Relaxed structures from a DFT study of these cases:
- dicarbonyl(cyclopentadienyl)(ethyl)ruthenium adsorbed on a full inhibitor layer of aniline (bound by aniline → C6H6N* + ½ H2; 5.4 per nm²) on bare Cu(111)
- the reaction RuCpEt(CO)2 → Ru(C5H5)Et(CO)* + CO* (RuCpEt(CO)2 = dicarbonyl(cyclopentadienyl)(ethyl)ruthenium) at a full inhibitor layer of aniline (bound by aniline → C6H6N* + ½ H2; 5.4 per nm²) on bare Cu(111)
- the reaction [C6H6N]* + RuCpEt(CO)2 → Et* + [C6H6N]Ru(C5H5)(CO)2 (RuCpEt(CO)2 = dicarbonyl(cyclopentadienyl)(ethyl)ruthenium) at a full inhibitor layer of aniline (bound by aniline → C6H6N* + ½ H2; 5.4 per nm²) on bare Cu(111)
- dicarbonyl(cyclopentadienyl)(ethyl)ruthenium adsorbed on a full inhibitor layer of aniline (bound by aniline → C6H6N* + ½ H2; 5.4 per nm²), less one molecule per cell, on bare Cu(111)
- the reaction RuCpEt(CO)2 → Ru(C5H5)Et(CO)* + CO* (RuCpEt(CO)2 = dicarbonyl(cyclopentadienyl)(ethyl)ruthenium) at a full inhibitor layer of aniline (bound by aniline → C6H6N* + ½ H2; 5.4 per nm²), less one molecule per cell, on bare Cu(111)
- the reaction [C6H6N]* + RuCpEt(CO)2 → Et* + [C6H6N]Ru(C5H5)(CO)2 (RuCpEt(CO)2 = dicarbonyl(cyclopentadienyl)(ethyl)ruthenium) at a full inhibitor layer of aniline (bound by aniline → C6H6N* + ½ H2; 5.4 per nm²), less one molecule per cell, on bare Cu(111)

They can include metastable forms and reference structures, such as a clean host or a free molecule. Learned potentials proposed many of the starting structures, and made any amorphous part.

A slab (C57Cu108H58N8O2Ru), relaxed in r2SCAN+rVV10 with the first 54 atoms held:
234
Lattice="13.0813 0 0 -6.5407 11.3288 0 0 0 32.5" pbc="T T F"
Cu 2.907 0 6
Cu 7.267 0 6
Cu 11.628 0 6
Cu 0.727 1.259 6
Cu 5.087 1.259 6
Cu 9.448 1.259 6
Cu -1.454 2.518 6
Cu 2.907 2.518 6
Cu 7.267 2.518 6
Cu 0.727 3.776 6
Cu 5.087 3.776 6
Cu 9.448 3.776 6
Cu -1.454 5.035 6
Cu 2.907 5.035 6
Cu 7.267 5.035 6
Cu -3.634 6.294 6
Cu 0.727 6.294 6
Cu 5.087 6.294 6
Cu -1.454 7.553 6
Cu 2.907 7.553 6
Cu 7.267 7.553 6
Cu -3.634 8.811 6
Cu 0.727 8.811 6
Cu 5.087 8.811 6
Cu -5.814 10.07 6
Cu -1.453 10.07 6
Cu 2.907 10.07 6
Cu 1.454 0 8.056
Cu 5.814 0 8.056
Cu 10.174 0 8.056
Cu -0.727 1.259 8.056
Cu 3.634 1.259 8.056
Cu 7.994 1.259 8.056
Cu 1.454 2.518 8.056
Cu 5.814 2.518 8.056
Cu 10.174 2.518 8.056
Cu -0.727 3.776 8.056
Cu 3.634 3.776 8.056
Cu 7.994 3.776 8.056
Cu -2.907 5.035 8.056
Cu 1.454 5.035 8.056
Cu 5.814 5.035 8.056
Cu -0.727 6.294 8.056
Cu 3.634 6.294 8.056
Cu 7.994 6.294 8.056
Cu -2.907 7.553 8.056
Cu 1.454 7.553 8.056
Cu 5.814 7.553 8.056
Cu -5.087 8.811 8.056
Cu -0.727 8.811 8.056
Cu 3.634 8.811 8.056
Cu -2.907 10.07 8.056
Cu 1.454 10.07 8.056
Cu 5.814 10.07 8.056
Cu 8.682 0.004 10.065
Cu 6.529 1.211 10.09
Cu 2.171 1.281 10.14
Cu 10.898 1.257 10.099
Cu 4.347 2.501 10.083
Cu 8.716 2.522 10.085
Cu 10.895 3.745 10.09
Cu 2.182 3.781 10.108
Cu 6.491 3.75 10.093
Cu 0.016 5.045 10.078
Cu 4.326 5.008 10.133
Cu 8.745 4.996 10.131
Cu -2.225 6.277 10.095
Cu 2.192 6.32 10.122
Cu 6.561 6.274 10.089
Cu 0.025 7.547 10.132
Cu 4.369 7.541 10.079
Cu -2.193 8.791 10.07
Cu 2.172 8.801 10.08
Cu -0.039 10.045 10.132
Cu 4.387 10.04 10.065
Cu -4.353 10.055 10.114
Cu -6.518 11.319 10.098
Cu -2.229 11.306 10.126
Cu -0.022 2.474 10.161
Cu 8.72 7.543 10.154
Cu 6.539 8.746 10.168
Cu -1.433 5.037 12.023
Cu -1.442 7.499 12.038
Cu 2.92 10.16 11.978
Cu 11.633 0.008 12.064
Cu 5.085 1.215 12.062
Cu 9.417 1.226 12.084
Cu 7.255 2.446 12.064
Cu 0.715 3.761 12.071
Cu 7.256 4.926 12.055
Cu 5.123 6.251 12.054
Cu 3.027 7.664 12.133
Cu 7.262 10.013 12.076
Cu 2.824 0.074 12.201
Cu -1.452 2.531 12.241
Cu 2.954 2.605 12.161
Cu 5.113 3.743 12.232
Cu 9.43 3.663 12.235
Cu 2.846 5.167 12.181
Cu 9.437 6.211 12.244
Cu 0.703 6.301 12.24
Cu -3.616 8.787 12.171
Cu 0.792 8.802 12.181
Cu 5.153 8.82 12.235
Cu -1.551 10.029 12.151
Cu 0.679 11.309 12.237
Cu 0.692 1.238 12.286
Cu 7.278 7.434 12.3
N 3.941 3.32 13.803
N 1.883 5.994 13.827
N 3.89 8.608 13.775
N -2.616 9.366 13.833
N 0.553 10.065 13.771
N 1.828 0.746 13.887
N 10.763 3.307 13.858
H 7.303 4.224 13.945
N 8.379 6.743 13.894
H -2.341 4.311 14.048
H -1.499 6.87 13.984
H 3.402 9.484 13.975
H -0.354 9.636 13.964
H 3.488 4.194 14.066
H 2.323 6.885 14.055
H 7.154 9.652 14.1
H 5.112 0.879 14.201
H 2.283 1.608 14.181
H 0.711 3.588 14.25
H -3.054 10.223 14.165
H 5.125 6.258 14.341
H -4.295 7.606 14.251
H 11.601 0.784 14.375
H 8.343 0.979 14.56
C 7.607 4.633 14.916
C -1.676 7.368 14.944
C 4.323 2.725 15.016
C 8.15 5.919 15.008
C 4.29 8.129 15.033
C -2.249 8.645 14.984
C -5.621 10.109 15.048
C 1.526 0.04 15.06
C 4.914 1.462 15.105
C 10.898 2.688 15.11
C 1.554 5.411 15.057
C 1.078 10.343 15.05
C 0.969 4.147 15.154
C 4.901 6.886 15.207
C 11.373 1.38 15.261
C 8.209 0.242 15.351
H 6.998 2.844 15.91
H 0.422 8.468 15.864
C 7.418 3.834 16.032
H -0.903 5.698 16.032
H 3.594 9.889 16.048
C -1.339 6.685 16.103
C 0.865 9.429 16.091
C 4.084 3.424 16.208
H 3.616 4.397 16.161
H 10.243 4.431 16.179
C 1.843 6.096 16.248
H 2.292 7.08 16.199
H 6.78 8.423 16.162
C 4.042 8.911 16.171
C 7.232 9.403 16.217
C 1.869 0.576 16.313
C 5.262 0.933 16.34
C 10.631 3.424 16.275
C 8.485 6.37 16.295
C -2.474 9.203 16.251
H -2.931 10.181 16.318
H 2.35 1.544 16.362
H 0.257 2.605 16.44
C 0.704 3.585 16.392
H -4.171 7.358 16.41
H -0.823 11.284 16.392
C 11.614 0.855 16.521
C 5.219 6.435 16.479
H 5.689 5.471 16.593
H 5.466 11.181 16.607
C 8.507 0.571 16.664
H 8.907 1.551 16.88
C 7.743 4.304 17.301
C 4.447 2.901 17.434
C 8.277 5.582 17.418
C -1.556 7.261 17.35
C -2.129 8.524 17.409
C 4.352 8.45 17.438
C 1.178 9.758 17.399
C 5.04 1.648 17.51
C 10.874 2.897 17.532
C 1.576 5.529 17.484
C -5.515 9.951 17.452
C -4.938 11.214 17.487
C 1.008 4.265 17.567
C 4.939 7.201 17.605
C 11.382 1.609 17.667
C 1.72 11.004 17.698
H 7.579 3.682 18.172
H 0.995 9.029 18.182
H 4.267 3.485 18.331
H -1.288 6.721 18.251
H 4.139 9.083 18.293
H 1.858 0.351 18.432
H 10.668 3.506 18.406
H 8.545 5.977 18.392
H 1.823 6.086 18.382
H -2.324 8.99 18.368
H 7.366 9.396 18.362
H 5.335 1.235 18.467
H 0.797 3.807 18.527
H 11.593 1.191 18.645
H 5.192 6.827 18.59
H 1.955 11.28 18.72
H 3.091 1.676 19.545
H -0.777 10.639 19.476
H -3.38 10.319 20.04
H 0.771 1.946 20.473
C -1.21 10.576 20.463
C 2.932 1.959 20.588
H 2.996 3.048 20.632
O 6.317 3.282 20.586
C -2.58 10.378 20.764
H 1.446 0.419 21.027
C 5.645 2.439 20.994
C 1.57 1.504 21.081
Ru 4.587 1.074 21.653
C -0.492 10.625 21.702
H 0.572 10.761 21.811
H 1.391 1.8 22.117
C -2.728 10.322 22.176
H -3.648 10.163 22.715
C -1.425 10.469 22.753
C 4.097 2.138 23.077
H -1.197 10.464 23.807
O 3.789 2.794 23.973

A slab (C57Cu108H58N8O2Ru), relaxed in r2SCAN+rVV10 with the first 54 atoms held:
234
Lattice="13.0813 0 0 -6.5407 11.3288 0 0 0 32.5" pbc="T T F"
Cu 2.907 0 6
Cu 7.267 0 6
Cu 11.628 0 6
Cu 0.727 1.259 6
Cu 5.087 1.259 6
Cu 9.448 1.259 6
Cu -1.454 2.518 6
Cu 2.907 2.518 6
Cu 7.267 2.518 6
Cu 0.727 3.776 6
Cu 5.087 3.776 6
Cu 9.448 3.776 6
Cu -1.454 5.035 6
Cu 2.907 5.035 6
Cu 7.267 5.035 6
Cu -3.634 6.294 6
Cu 0.727 6.294 6
Cu 5.087 6.294 6
Cu -1.454 7.553 6
Cu 2.907 7.553 6
Cu 7.267 7.553 6
Cu -3.634 8.811 6
Cu 0.727 8.811 6
Cu 5.087 8.811 6
Cu -5.814 10.07 6
Cu -1.453 10.07 6
Cu 2.907 10.07 6
Cu 1.454 0 8.056
Cu 5.814 0 8.056
Cu 10.174 0 8.056
Cu -0.727 1.259 8.056
Cu 3.634 1.259 8.056
Cu 7.994 1.259 8.056
Cu 1.454 2.518 8.056
Cu 5.814 2.518 8.056
Cu 10.174 2.518 8.056
Cu -0.727 3.776 8.056
Cu 3.634 3.776 8.056
Cu 7.994 3.776 8.056
Cu -2.907 5.035 8.056
Cu 1.454 5.035 8.056
Cu 5.814 5.035 8.056
Cu -0.727 6.294 8.056
Cu 3.634 6.294 8.056
Cu 7.994 6.294 8.056
Cu -2.907 7.553 8.056
Cu 1.454 7.553 8.056
Cu 5.814 7.553 8.056
Cu -5.087 8.811 8.056
Cu -0.727 8.811 8.056
Cu 3.634 8.811 8.056
Cu -2.907 10.07 8.056
Cu 1.454 10.07 8.056
Cu 5.814 10.07 8.056
Cu 8.682 0.005 10.064
Cu 6.528 1.213 10.09
Cu 2.172 1.283 10.14
Cu 10.898 1.257 10.099
Cu 4.347 2.503 10.086
Cu 8.716 2.523 10.086
Cu 10.894 3.747 10.091
Cu 2.183 3.781 10.111
Cu 6.49 3.751 10.095
Cu 0.016 5.046 10.078
Cu 4.326 5.007 10.136
Cu 8.745 4.997 10.133
Cu -2.226 6.278 10.096
Cu 2.192 6.319 10.123
Cu 6.56 6.274 10.09
Cu 0.025 7.547 10.133
Cu 4.369 7.541 10.08
Cu -2.193 8.792 10.069
Cu 2.171 8.801 10.08
Cu -0.039 10.046 10.13
Cu 4.387 10.04 10.064
Cu -4.352 10.056 10.114
Cu -6.518 11.321 10.097
Cu -2.229 11.308 10.126
Cu -0.023 2.476 10.16
Cu 8.72 7.543 10.155
Cu 6.539 8.746 10.168
Cu -1.432 5.04 12.023
Cu -1.444 7.501 12.04
Cu 2.919 10.161 11.976
Cu 11.633 0.009 12.063
Cu 5.085 1.217 12.065
Cu 9.418 1.226 12.084
Cu 7.256 2.449 12.065
Cu 0.716 3.763 12.072
Cu 7.256 4.928 12.057
Cu 5.122 6.25 12.056
Cu 3.025 7.665 12.131
Cu -1.554 10.031 12.146
Cu 7.263 10.015 12.074
Cu 2.825 0.078 12.2
Cu -1.452 2.534 12.241
Cu 2.959 2.61 12.17
Cu 5.117 3.742 12.241
Cu 9.43 3.663 12.24
Cu 2.845 5.166 12.185
Cu 9.437 6.21 12.247
Cu 0.702 6.305 12.24
Cu -3.617 8.786 12.17
Cu 0.788 8.804 12.183
Cu 5.153 8.82 12.232
Cu 0.678 11.313 12.23
Cu 0.692 1.243 12.283
Cu 7.277 7.434 12.3
N 3.96 3.318 13.821
N 1.882 5.998 13.826
N 3.888 8.608 13.771
N -2.615 9.365 13.829
N 0.54 10.073 13.762
N 1.827 0.758 13.88
N 10.759 3.317 13.856
N 8.375 6.739 13.897
H 7.297 4.22 13.964
H -2.332 4.322 14.045
H -1.482 6.874 14.007
H 3.402 9.485 13.969
H -0.372 9.658 13.959
H 3.503 4.192 14.079
H 2.325 6.887 14.054
H 7.138 9.668 14.081
H 5.172 0.896 14.241
H 2.285 1.617 14.178
H -3.055 10.224 14.157
H 0.703 3.595 14.251
H 5.105 6.248 14.344
H -4.3 7.603 14.251
H 11.601 0.795 14.375
H 8.319 0.992 14.555
C 7.599 4.635 14.933
C 4.326 2.723 15.041
C 8.143 5.921 15.016
C -1.675 7.376 14.962
C 4.288 8.131 15.029
C -2.253 8.651 14.986
C -5.632 10.12 15.031
C 1.074 10.348 15.039
C 1.52 0.048 15.05
C 4.933 1.468 15.141
C 10.893 2.698 15.108
C 1.547 5.419 15.056
C 0.959 4.156 15.155
C 4.889 6.883 15.208
C 8.2 0.249 15.342
C 11.37 1.39 15.26
H 0.437 8.463 15.843
H 6.991 2.853 15.942
H 3.61 9.902 16.034
C 7.411 3.844 16.056
H -0.906 5.72 16.074
C -1.347 6.706 16.131
H 6.767 8.431 16.138
C 0.878 9.424 16.073
C 4.051 3.415 16.23
H 3.576 4.384 16.175
H 10.236 4.44 16.176
C 1.835 6.106 16.247
H 2.288 7.088 16.197
C 4.049 8.921 16.163
C -2.493 9.218 16.246
C 7.222 9.409 16.197
C 1.867 0.576 16.305
C 10.624 3.434 16.272
C 8.476 6.383 16.3
H -2.954 10.194 16.301
C 5.251 0.937 16.385
H 2.351 1.542 16.357
H 0.252 2.615 16.443
C 0.695 3.596 16.394
H -4.182 7.372 16.407
H -0.819 11.295 16.442
C 11.612 0.867 16.52
C 5.205 6.436 16.481
H 5.665 5.468 16.599
H 5.469 11.195 16.607
C 8.514 0.567 16.654
H 8.913 1.547 16.872
C 7.739 4.324 17.32
C 8.271 5.603 17.428
C -1.583 7.289 17.371
C -2.164 8.549 17.414
C 4.36 8.465 17.432
C 1.211 9.741 17.379
C -5.515 9.947 17.433
C 4.373 2.886 17.466
C 10.87 2.908 17.53
C 1.566 5.542 17.483
C -4.93 11.206 17.476
C 4.977 1.638 17.554
C 0.997 4.277 17.569
C 4.936 7.212 17.603
C 11.379 1.621 17.667
C 1.749 10.988 17.682
H 7.582 3.703 18.194
H 1.047 9.004 18.158
H -1.324 6.753 18.277
H 4.157 9.105 18.285
H 7.372 9.386 18.34
H 1.892 0.326 18.422
H 4.14 3.453 18.36
H 10.666 3.518 18.404
H 8.541 6.009 18.398
H 1.815 6.099 18.38
H -2.393 9.024 18.361
H 5.228 1.214 18.518
H 0.794 3.817 18.529
H 11.596 1.206 18.644
H 5.189 6.843 18.59
H 1.998 11.251 18.704
H -0.794 10.46 19.164
H -3.946 9.533 19.924
C -0.769 10.358 20.237
O 2.81 2.041 20.335
H -1.582 8.31 20.565
H -5.704 11.218 20.564
C 3.269 1.099 20.819
H 6.78 9.574 20.767
H 6.642 0.98 20.917
C -1.152 9.211 20.977
C -4.151 9.748 20.976
C -5.558 10.296 21.13
C 6.265 0.001 21.169
H -4.051 8.813 21.534
Ru -2.495 10.957 21.627
H -5.802 10.511 22.172
C -0.926 9.464 22.354
C -0.37 10.782 22.468
H -1.107 8.778 23.166
C -3.417 11.32 23.186
H -0.079 11.267 23.386
O 2.593 0.22 24.183

A slab (C51Cu108H52N7O2Ru), relaxed in r2SCAN+rVV10 with the first 54 atoms held:
221
Lattice="13.0813 0 0 -6.5407 11.3288 0 0 0 32.5" pbc="T T F"
Cu 2.907 0 6
Cu 7.267 0 6
Cu 11.628 0 6
Cu 0.727 1.259 6
Cu 5.087 1.259 6
Cu 9.448 1.259 6
Cu -1.454 2.518 6
Cu 2.907 2.518 6
Cu 7.267 2.518 6
Cu 0.727 3.776 6
Cu 5.087 3.776 6
Cu 9.448 3.776 6
Cu -1.454 5.035 6
Cu 2.907 5.035 6
Cu 7.267 5.035 6
Cu -3.634 6.294 6
Cu 0.727 6.294 6
Cu 5.087 6.294 6
Cu -1.454 7.553 6
Cu 2.907 7.553 6
Cu 7.267 7.553 6
Cu -3.634 8.811 6
Cu 0.727 8.811 6
Cu 5.087 8.811 6
Cu -5.814 10.07 6
Cu -1.453 10.07 6
Cu 2.907 10.07 6
Cu 1.454 0 8.056
Cu 5.814 0 8.056
Cu 10.174 0 8.056
Cu -0.727 1.259 8.056
Cu 3.634 1.259 8.056
Cu 7.994 1.259 8.056
Cu 1.454 2.518 8.056
Cu 5.814 2.518 8.056
Cu 10.174 2.518 8.056
Cu -0.727 3.776 8.056
Cu 3.634 3.776 8.056
Cu 7.994 3.776 8.056
Cu -2.907 5.035 8.056
Cu 1.454 5.035 8.056
Cu 5.814 5.035 8.056
Cu -0.727 6.294 8.056
Cu 3.634 6.294 8.056
Cu 7.994 6.294 8.056
Cu -2.907 7.553 8.056
Cu 1.454 7.553 8.056
Cu 5.814 7.553 8.056
Cu -5.087 8.811 8.056
Cu -0.727 8.811 8.056
Cu 3.634 8.811 8.056
Cu -2.907 10.07 8.056
Cu 1.454 10.07 8.056
Cu 5.814 10.07 8.056
Cu 6.538 1.205 10.099
Cu 10.895 1.224 10.068
Cu 2.173 1.276 10.113
Cu -0.004 2.481 10.101
Cu 4.351 2.495 10.085
Cu 8.712 2.512 10.062
Cu 2.171 3.773 10.103
Cu 6.49 3.751 10.097
Cu 10.903 3.758 10.067
Cu 4.315 4.999 10.132
Cu 8.73 5.035 10.09
Cu 0.007 5.056 10.085
Cu -2.213 6.29 10.108
Cu 2.185 6.311 10.134
Cu 6.55 6.281 10.089
Cu 4.355 7.535 10.092
Cu -2.184 8.796 10.078
Cu 2.172 8.793 10.109
Cu -0.024 10.047 10.148
Cu 4.387 10.023 10.091
Cu -4.364 10.054 10.114
Cu -6.522 11.312 10.104
Cu -2.224 11.304 10.124
Cu 2.152 11.318 10.072
Cu -4.36 7.559 10.157
Cu 0.028 7.555 10.161
Cu 6.527 8.742 10.179
Cu 7.259 4.939 12.047
Cu 5.105 6.224 12.047
Cu 2.944 10.133 12.011
Cu 5.105 1.211 12.069
Cu 9.455 1.268 12.079
Cu 7.285 2.47 12.06
Cu 11.597 2.484 12.097
Cu 2.949 2.581 12.145
Cu 0.669 3.738 12.057
Cu 9.465 3.733 12.089
Cu -1.481 5.003 12.066
Cu -1.43 7.511 12.08
Cu 7.228 9.995 12.098
Cu 5.086 11.317 12.092
Cu 7.273 0.002 12.249
Cu 2.799 0.089 12.159
Cu 0.671 1.271 12.239
Cu 5.111 3.734 12.242
Cu 2.79 5.095 12.18
Cu -3.605 6.262 12.236
Cu 0.69 6.316 12.25
Cu 2.986 7.599 12.176
Cu -3.59 8.822 12.17
Cu -1.496 10.047 12.157
Cu 7.295 7.415 12.292
Cu 0.792 8.83 12.255
Cu 5.131 8.76 12.295
N 1.822 0.765 13.828
N 3.972 3.267 13.806
H 8.222 4.121 13.849
N -2.617 9.622 13.786
H -0.539 4.14 13.946
N 1.636 5.764 13.897
N 8.487 6.814 13.898
N 3.972 8.212 13.857
N 0.76 10.168 13.86
H 5.336 5.839 14.046
H -5.331 9.49 14.004
H -3.062 10.514 14.006
H 9.5 0.401 14.144
H 3.374 4.042 14.099
H 2.234 1.621 14.193
H 2.269 6.482 14.241
H 3.522 9.066 14.184
H -0.167 9.884 14.173
H 6.236 1.832 14.259
H -1.57 7.161 14.293
H -4.289 7.715 14.258
C 8.368 4.551 14.848
C -5.68 10.091 14.849
C 1.17 0.123 14.892
C -0.093 4.344 14.925
C 4.37 2.624 14.996
C 1.023 5.185 15.017
C 8.472 5.938 14.994
C 5.002 6.275 14.994
C 4.318 7.494 15.013
C -2.262 9.077 15.027
C 1.504 10.401 15.027
C 5.568 1.914 15.117
C 2.615 11.255 15.064
C -1.722 7.794 15.172
H 8.396 2.619 15.753
H 6.567 8.393 15.846
H -1.58 3.184 15.928
C 8.454 3.686 15.926
C 6.77 9.454 15.908
C 0.827 0.832 16.052
H 1.044 1.888 16.107
C 3.574 2.764 16.141
H 2.656 3.334 16.07
C -0.695 3.799 16.051
H 5.862 4.667 16.114
H -2.864 10.851 16.098
H 10.644 0.902 16.248
C 5.317 5.601 16.165
H 0.26 9.132 16.237
C -2.465 9.845 16.189
C 1.087 9.83 16.242
C 9.786 0.239 16.262
C 5.966 1.41 16.348
C 1.512 5.456 16.307
C 8.624 6.427 16.302
C 3.98 8.02 16.269
H 3.489 8.978 16.316
H 6.919 0.908 16.432
H 2.37 6.109 16.418
C -1.429 7.287 16.428
H -1.06 6.277 16.516
H 8.716 7.497 16.455
C 6.427 10.173 17.046
C 0.196 0.199 17.11
C 8.62 4.186 17.212
C -0.185 4.06 17.319
C 3.966 2.247 17.366
C 0.926 4.893 17.431
C 8.697 5.565 17.385
C 4.953 6.126 17.402
C 4.288 7.347 17.44
C -2.139 9.343 17.438
C 1.696 10.172 17.439
C 5.176 1.573 17.48
C 2.776 11.053 17.466
C -1.629 8.055 17.571
H 5.921 9.687 17.87
H -0.064 0.778 17.99
H 8.688 3.513 18.058
H 3.324 2.383 18.229
H -0.655 3.638 18.199
H 5.195 5.585 18.309
H -2.285 9.976 18.307
H 5.507 1.181 18.434
H 1.343 5.119 18.407
H 8.83 5.981 18.378
H 3.993 7.791 18.387
H 1.326 9.733 18.36
H 3.257 11.312 18.401
H -1.393 7.646 18.546
H -4.449 8.791 18.51
H 6.32 7.674 19.229
C -4.713 8.474 19.506
C 7.142 7.892 19.893
O 1.843 1.23 20.091
C 1.431 0.213 20.447
C -3.889 8.579 20.675
H -2.885 8.973 20.712
O 4.501 10.794 20.653
C 5.598 10.47 20.813
Ru 7.341 9.892 20.988
C 7.189 7.634 21.302
C -4.617 8.05 21.77
H 6.412 7.174 21.892
H 0.696 1.429 22.764
H -4.279 8.01 22.793
C -5.706 10.603 23.018
H 12.232 0.648 23.073
C 0.213 0.624 23.321
H -4.65 10.604 23.303
H 6.876 9.82 23.596
H 0.304 0.867 24.386

A slab (C51Cu108H52N7O2Ru), relaxed in r2SCAN+rVV10 with the first 54 atoms held:
221
Lattice="13.0813 0 0 -6.5407 11.3288 0 0 0 32.5" pbc="T T F"
Cu 2.907 0 6
Cu 7.267 0 6
Cu 11.628 0 6
Cu 0.727 1.259 6
Cu 5.087 1.259 6
Cu 9.448 1.259 6
Cu -1.454 2.518 6
Cu 2.907 2.518 6
Cu 7.267 2.518 6
Cu 0.727 3.776 6
Cu 5.087 3.776 6
Cu 9.448 3.776 6
Cu -1.454 5.035 6
Cu 2.907 5.035 6
Cu 7.267 5.035 6
Cu -3.634 6.294 6
Cu 0.727 6.294 6
Cu 5.087 6.294 6
Cu -1.454 7.553 6
Cu 2.907 7.553 6
Cu 7.267 7.553 6
Cu -3.634 8.811 6
Cu 0.727 8.811 6
Cu 5.087 8.811 6
Cu -5.814 10.07 6
Cu -1.453 10.07 6
Cu 2.907 10.07 6
Cu 1.454 0 8.056
Cu 5.814 0 8.056
Cu 10.174 0 8.056
Cu -0.727 1.259 8.056
Cu 3.634 1.259 8.056
Cu 7.994 1.259 8.056
Cu 1.454 2.518 8.056
Cu 5.814 2.518 8.056
Cu 10.174 2.518 8.056
Cu -0.727 3.776 8.056
Cu 3.634 3.776 8.056
Cu 7.994 3.776 8.056
Cu -2.907 5.035 8.056
Cu 1.454 5.035 8.056
Cu 5.814 5.035 8.056
Cu -0.727 6.294 8.056
Cu 3.634 6.294 8.056
Cu 7.994 6.294 8.056
Cu -2.907 7.553 8.056
Cu 1.454 7.553 8.056
Cu 5.814 7.553 8.056
Cu -5.087 8.811 8.056
Cu -0.727 8.811 8.056
Cu 3.634 8.811 8.056
Cu -2.907 10.07 8.056
Cu 1.454 10.07 8.056
Cu 5.814 10.07 8.056
Cu 6.539 1.207 10.099
Cu 10.895 1.226 10.069
Cu 2.173 1.278 10.113
Cu -0.004 2.483 10.102
Cu 4.352 2.498 10.085
Cu 8.713 2.513 10.061
Cu 2.172 3.775 10.102
Cu 6.491 3.754 10.097
Cu 10.904 3.76 10.067
Cu 4.316 5.002 10.131
Cu 8.731 5.038 10.09
Cu 0.009 5.058 10.085
Cu -2.212 6.292 10.107
Cu 2.186 6.313 10.135
Cu 6.551 6.283 10.09
Cu 4.356 7.537 10.093
Cu -2.183 8.798 10.078
Cu 2.173 8.794 10.109
Cu -0.024 10.048 10.148
Cu 4.387 10.025 10.09
Cu -4.364 10.056 10.114
Cu -6.521 11.315 10.104
Cu -2.224 11.305 10.124
Cu 2.152 11.32 10.071
Cu -4.359 7.56 10.156
Cu 0.03 7.556 10.163
Cu 6.526 8.743 10.18
Cu 7.262 4.942 12.049
Cu 5.107 6.227 12.047
Cu 2.944 10.135 12.01
Cu 5.104 1.213 12.068
Cu 9.455 1.27 12.078
Cu 7.286 2.472 12.06
Cu 11.598 2.487 12.098
Cu 2.952 2.582 12.143
Cu 0.672 3.74 12.057
Cu 9.465 3.735 12.088
Cu -1.478 5.005 12.064
Cu -1.429 7.512 12.079
Cu 7.227 9.997 12.097
Cu 5.087 11.318 12.091
Cu 7.27 0.004 12.247
Cu 2.797 0.09 12.159
Cu 0.671 1.275 12.238
Cu 5.114 3.739 12.238
Cu 2.793 5.095 12.18
Cu -3.603 6.263 12.235
Cu 2.985 7.597 12.178
Cu -3.591 8.823 12.168
Cu -1.496 10.049 12.156
Cu 0.693 6.318 12.254
Cu 7.296 7.418 12.293
Cu 0.792 8.832 12.255
Cu 5.128 8.762 12.299
N 1.821 0.769 13.83
N 3.981 3.268 13.803
N -2.62 9.623 13.783
H 8.254 4.125 13.872
H -0.59 4.193 13.945
N 1.627 5.755 13.904
N 8.497 6.821 13.896
N 3.965 8.21 13.859
N 0.752 10.167 13.857
H -5.336 9.495 14.016
H -3.069 10.514 14
H 9.507 0.383 14.123
H 3.377 4.036 14.1
H 5.35 5.851 14.053
H 2.235 1.623 14.193
H -4.278 7.725 14.249
H 3.507 9.061 14.184
H -0.176 9.886 14.173
H 6.281 1.892 14.258
H 2.268 6.462 14.253
H -1.543 7.176 14.306
C 1.161 0.133 14.893
C -0.131 4.364 14.924
C 8.388 4.566 14.868
C -5.689 10.1 14.856
C 4.389 2.623 14.989
C 1.011 5.17 15.02
C 8.481 5.955 15.001
C 5.01 6.283 14.999
C 4.311 7.494 15.017
C -2.267 9.084 15.028
C 1.495 10.41 15.023
C 2.615 11.252 15.049
C 5.604 1.944 15.112
C -1.712 7.809 15.182
H 8.427 2.645 15.796
H -1.645 3.233 15.919
H 6.55 8.409 15.858
C 6.753 9.471 15.915
C 0.808 0.848 16.045
C 8.473 3.715 15.957
C -0.741 3.818 16.044
H 1.017 1.907 16.094
C 3.582 2.731 16.13
H 2.653 3.281 16.06
H 5.891 4.69 16.123
H -2.893 10.858 16.086
C 9.791 0.244 16.243
H 10.655 0.898 16.22
C 5.334 5.617 16.173
H 0.23 9.181 16.25
C -2.486 9.856 16.184
C 1.069 9.862 16.245
C 6.007 1.436 16.339
C 1.522 5.4 16.31
C 8.624 6.46 16.303
C 3.958 8.014 16.271
H 3.447 8.962 16.316
H 6.974 0.963 16.424
H 2.404 6.017 16.425
C -1.42 7.312 16.443
H 8.712 7.532 16.445
H -1.033 6.31 16.538
C 6.402 10.196 17.046
C 0.171 0.222 17.104
C 8.626 4.23 17.238
C 3.979 2.208 17.35
C -0.215 4.044 17.313
C 0.924 4.839 17.43
C 8.693 5.612 17.398
C 4.967 6.142 17.409
C 4.279 7.35 17.444
C -2.169 9.361 17.438
C 1.685 10.209 17.437
C 5.205 1.563 17.467
C 2.776 11.076 17.453
C -1.643 8.081 17.58
H 5.884 9.712 17.865
H -0.1 0.807 17.976
H 8.692 3.567 18.093
H 3.328 2.32 18.209
H -0.695 3.627 18.19
H 5.223 5.61 18.318
H -2.334 9.997 18.302
H 9.803 0.014 18.383
H 5.538 1.169 18.419
H 1.354 5.034 18.406
H 8.816 6.041 18.386
H 3.975 7.789 18.39
H 1.308 9.788 18.363
H -4.676 8.832 18.47
H -1.41 7.677 18.559
H 2.237 0.145 19.248
C -4.791 8.538 19.502
H 6.2 7.772 19.564
H 0.642 1.895 20.064
C 7.122 7.973 20.088
O 11.538 0.009 20.215
H 2.291 2.5 20.172
C 2.142 0.339 20.321
H -2.804 9.022 20.411
C -3.801 8.628 20.525
C 5.99 10.847 20.546
C 1.603 1.738 20.558
H 3.133 0.239 20.773
Ru -5.543 10.003 21.076
C 7.378 7.722 21.46
H 1.461 1.948 21.62
C -4.364 8.137 21.728
H 6.69 7.295 22.173
H -3.866 8.086 22.684
C -5.627 10.852 22.717
O 0.864 0.016 23.757
